DFT results

ZrHf2Ca3N6 (C2/m, No. 12) | DFT-r2SCAN | highest lattice vibrational frequency: 644 1/cm | average phonon wavenumber: 334 1/cm | θD (from mean phonon frequency): 641 K | largest gap in the phonon spectrum: 0 1/cm | energy of zero-point lattice vibrations: 62.1 meV per atom | mass-specific isochoric heat capacity at 298 K: 0.363 kJ/(kg K)
Al20Cr2La (Fd-3m, No. 227) | DFT-r2SCAN | highest lattice vibrational frequency: 413 1/cm | average phonon wavenumber: 233 1/cm | θD (from mean phonon frequency): 447 K | largest gap in the phonon spectrum: 17 1/cm | energy of zero-point lattice vibrations: 43.4 meV per atom | mass-specific isochoric heat capacity at 298 K: 0.653 kJ/(kg K)
WMg2CaN4 (Pmn2_1, No. 31) | DFT-r2SCAN | highest lattice vibrational frequency: 930 1/cm | ωLO,max at Γ: 930 1/cm | average phonon wavenumber: 400 1/cm | θD (from mean phonon frequency): 767 K | largest gap in the phonon spectrum: 132 1/cm | energy of zero-point lattice vibrations: 74.3 meV per atom
MoZrCa2O6 (P2_1/c, No. 14) | r2SCAN+U | highest lattice vibrational frequency: 777 1/cm | average phonon wavenumber: 332 1/cm | θD (from mean phonon frequency): 636 K | largest gap in the phonon spectrum: 86 1/cm | energy of zero-point lattice vibrations: 61.7 meV per atom | mass-specific isochoric heat capacity at 298 K: 0.545 kJ/(kg K)
LuCsSe2 (R-3m, No. 166) | r2SCAN+rVV10 | highest lattice vibrational frequency: 202 1/cm | ωLO,max at Γ: 202 1/cm | average phonon wavenumber: 109 1/cm | θD (from mean phonon frequency): 209 K | largest gap in the phonon spectrum: 11 1/cm | energy of zero-point lattice vibrations: 20.2 meV per atom
Ba2Sc2B4O11 (C2/c, No. 15) | DFT-r2SCAN | highest lattice vibrational frequency: 1440 1/cm | average phonon wavenumber: 506 1/cm | θD (from mean phonon frequency): 971 K | largest gap in the phonon spectrum: 99 1/cm | energy of zero-point lattice vibrations: 94.1 meV per atom | mass-specific isochoric heat capacity at 298 K: 0.527 kJ/(kg K)
Ca4Al6O12Te (I-43m) | DFT-r2SCAN | highest lattice vibrational frequency: 929 1/cm | average phonon wavenumber: 414 1/cm | θD (from mean phonon frequency): 794 K | largest gap in the phonon spectrum: 66 1/cm | energy of zero-point lattice vibrations: 77.0 meV per atom | mass-specific isochoric heat capacity at 298 K: 0.633 kJ/(kg K)
BiO2 (P4_2/mnm, No. 136) | DFT-r2SCAN (remark: has imaginary modes; may be too low, without LO-TO splitting) | highest lattice vibrational frequency: 449 1/cm
PbTeF6 (P2_1/c, No. 14) | DFT-r2SCAN | highest lattice vibrational frequency: 630 1/cm | ωLO,max at Γ: 630 1/cm | average phonon wavenumber: 230 1/cm | θD (from mean phonon frequency): 441 K | largest gap in the phonon spectrum: 44 1/cm | energy of zero-point lattice vibrations: 42.8 meV per atom
Ca5Ge3 (I4/mcm, No. 140) | DFT-r2SCAN (remark: may be too low, without LO-TO splitting) | highest lattice vibrational frequency: 243 1/cm
NiZnCaF6 (P4_2nm, No. 102) | r2SCAN+U | highest lattice vibrational frequency: 527 1/cm | ωLO,max at Γ: 520 1/cm | average phonon wavenumber: 261 1/cm | θD (from mean phonon frequency): 501 K | largest gap in the phonon spectrum: 10 1/cm | energy of zero-point lattice vibrations: 48.6 meV per atom
ZrTaP3O12 (R3c, No. 161) | DFT-r2SCAN | highest lattice vibrational frequency: 1289 1/cm | average phonon wavenumber: 501 1/cm | θD (from mean phonon frequency): 961 K | largest gap in the phonon spectrum: 273 1/cm | energy of zero-point lattice vibrations: 93.2 meV per atom | mass-specific isochoric heat capacity at 298 K: 0.490 kJ/(kg K)
Cr5NaSe8 (C2/m, No. 12) | DFT-r2SCAN (remark: has imaginary modes; may be too low, without LO-TO splitting) | highest lattice vibrational frequency: 308 1/cm
CaBa4Se5 (R-3m, No. 166) | r2SCAN+rVV10 | highest lattice vibrational frequency: 226 1/cm | ωLO,max at Γ: 226 1/cm | average phonon wavenumber: 107 1/cm | θD (from mean phonon frequency): 206 K | largest gap in the phonon spectrum: 0 1/cm | energy of zero-point lattice vibrations: 20.0 meV per atom
CdHgO2 (R-3m, No. 166) | DFT-r2SCAN | highest lattice vibrational frequency: 724 1/cm | ωLO,max at Γ: 706 1/cm
TlNa3Br6 (P2_1/c, No. 14) | r2SCAN+rVV10 | highest lattice vibrational frequency: 213 1/cm | ωLO,max at Γ: 213 1/cm | average phonon wavenumber: 101 1/cm | θD (from mean phonon frequency): 193 K | largest gap in the phonon spectrum: 0 1/cm | energy of zero-point lattice vibrations: 18.7 meV per atom
SrCrP2O7 (P21/c) | r2SCAN+U | highest lattice vibrational frequency: 1201 1/cm | ωLO,max at Γ: 1201 1/cm | average phonon wavenumber: 478 1/cm | θD (from mean phonon frequency): 917 K | largest gap in the phonon spectrum: 169 1/cm | energy of zero-point lattice vibrations: 88.9 meV per atom
Mn3Cs4Cl10 (I4/mmm, No. 139) | r2SCAN+U+rVV10 | highest lattice vibrational frequency: 283 1/cm | ωLO,max at Γ: 265 1/cm | average phonon wavenumber: 125 1/cm | θD (from mean phonon frequency): 240 K | largest gap in the phonon spectrum: 0 1/cm | energy of zero-point lattice vibrations: 23.3 meV per atom
FeYSr2O5 (Cmc2_1, No. 36) | r2SCAN+U | highest lattice vibrational frequency: 679 1/cm | ωLO,max at Γ: 674 1/cm | average phonon wavenumber: 291 1/cm | θD (from mean phonon frequency): 558 K | largest gap in the phonon spectrum: 18 1/cm | energy of zero-point lattice vibrations: 54.1 meV per atom
delta-SnAu | DFT-r2SCAN | highest lattice vibrational frequency: 169 1/cm | average phonon wavenumber: 87 1/cm | θD (from mean phonon frequency): 168 K | largest gap in the phonon spectrum: 0 1/cm | energy of zero-point lattice vibrations: 16.3 meV per atom | mass-specific isochoric heat capacity at 298 K: 0.155 kJ/(kg K)
Pd2NdSi2 (I4/mmm, No. 139) | DFT-r2SCAN | highest lattice vibrational frequency: 401 1/cm | average phonon wavenumber: 184 1/cm | θD (from mean phonon frequency): 354 K | largest gap in the phonon spectrum: 83 1/cm | energy of zero-point lattice vibrations: 34.3 meV per atom | mass-specific isochoric heat capacity at 298 K: 0.279 kJ/(kg K)
CaZn2F6 (P-31m) | DFT-r2SCAN | highest lattice vibrational frequency: 491 1/cm | ωLO,max at Γ: 491 1/cm | average phonon wavenumber: 252 1/cm | θD (from mean phonon frequency): 483 K | largest gap in the phonon spectrum: 0 1/cm | energy of zero-point lattice vibrations: 46.9 meV per atom
MgBa2As2 (Cmc2_1, No. 36) | r2SCAN+rVV10 | highest lattice vibrational frequency: 277 1/cm | ωLO,max at Γ: 277 1/cm | average phonon wavenumber: 129 1/cm | θD (from mean phonon frequency): 247 K | largest gap in the phonon spectrum: 20 1/cm | energy of zero-point lattice vibrations: 24.0 meV per atom
Ge5Si11 (Cm, No. 8) | DFT-r2SCAN | highest lattice vibrational frequency: 501 1/cm | average phonon wavenumber: 291 1/cm | θD (from mean phonon frequency): 558 K | largest gap in the phonon spectrum: 0 1/cm | energy of zero-point lattice vibrations: 54.1 meV per atom | mass-specific isochoric heat capacity at 298 K: 0.494 kJ/(kg K)
AlPS4 (I222, No. 23) | r2SCAN+rVV10 | highest lattice vibrational frequency: 607 1/cm | ωLO,max at Γ: 600 1/cm | average phonon wavenumber: 290 1/cm | θD (from mean phonon frequency): 557 K | largest gap in the phonon spectrum: 20 1/cm | energy of zero-point lattice vibrations: 54.0 meV per atom
Ru3Ba2O8 (C2/m, No. 12) | DFT-r2SCAN | highest lattice vibrational frequency: 637 1/cm | ωLO,max at Γ: 637 1/cm | average phonon wavenumber: 328 1/cm | θD (from mean phonon frequency): 629 K | largest gap in the phonon spectrum: 0 1/cm | energy of zero-point lattice vibrations: 61.0 meV per atom
RhScSr3O6 (R-3c, No. 167) | DFT-r2SCAN | highest lattice vibrational frequency: 639 1/cm | ωLO,max at Γ: 639 1/cm | average phonon wavenumber: 308 1/cm | θD (from mean phonon frequency): 590 K | largest gap in the phonon spectrum: 11 1/cm | energy of zero-point lattice vibrations: 57.2 meV per atom
AgCu2PS4 (Pmn21) | DFT-r2SCAN | highest lattice vibrational frequency: 520 1/cm | ωLO,max at Γ: 515 1/cm | average phonon wavenumber: 218 1/cm | θD (from mean phonon frequency): 419 K | largest gap in the phonon spectrum: 88 1/cm | energy of zero-point lattice vibrations: 40.6 meV per atom
LiSbS2 (C2/c, No. 15) | DFT-r2SCAN | highest lattice vibrational frequency: 343 1/cm | ωLO,max at Γ: 337 1/cm | average phonon wavenumber: 165 1/cm | θD (from mean phonon frequency): 317 K | largest gap in the phonon spectrum: 0 1/cm | energy of zero-point lattice vibrations: 30.8 meV per atom
CuRhO2 (P63/mmc) | DFT-r2SCAN | highest lattice vibrational frequency: 720 1/cm | ωLO,max at Γ: 720 1/cm | average phonon wavenumber: 372 1/cm | θD (from mean phonon frequency): 713 K | largest gap in the phonon spectrum: 61 1/cm | energy of zero-point lattice vibrations: 69.1 meV per atom
cubic ZrOS | DFT-r2SCAN | highest lattice vibrational frequency: 626 1/cm | ωLO,max at Γ: 626 1/cm | average phonon wavenumber: 302 1/cm | θD (from mean phonon frequency): 580 K | largest gap in the phonon spectrum: 125 1/cm | energy of zero-point lattice vibrations: 56.2 meV per atom
TiGeSi (Cmcm, No. 63) | DFT-r2SCAN | highest lattice vibrational frequency: 381 1/cm | average phonon wavenumber: 239 1/cm | θD (from mean phonon frequency): 458 K | largest gap in the phonon spectrum: 0 1/cm | energy of zero-point lattice vibrations: 44.4 meV per atom | mass-specific isochoric heat capacity at 298 K: 0.448 kJ/(kg K)